DFT results

Q: What does LAK on r2SCAN geometries give for an O atom (bonded to 2 In and 1 Zn; 3.62 Å from the defect) at interstitial H (charge +1; as a hydroxyl; nearest metals Ga at 2.3 Å, Zn at 2.3 Å, Ga at 2.4 Å, Ga at 2.5 Å and In at 2.8 Å) in amorphous phase of In-Ga-Zn-O with 1:4:1 cation stoichiometry (remark: such values missed their lab check; a learned potential made the glass)?
A: The quadrupole coupling C_Q of ¹⁷O is 4.61 MHz.

Q: What does HSE06 on r2SCAN geometries give for an O atom (bonded to 1 In and 2 Ga; 3.45 Å from the defect) at an O vacancy (charge 0; the missing O was bonded to 1 In and 2 Ga; nearest metals Ga at 1.6 Å, Ga at 2.1 Å, In at 2.2 Å, Ga at 3.0 Å and Ga at 3.3 Å) in amorphous In-Ga oxide (In:Ga = 1:5) (remark: such values missed their lab check; a learned potential made the glass)?
A: The quadrupole coupling C_Q of ¹⁷O is 5.75 MHz.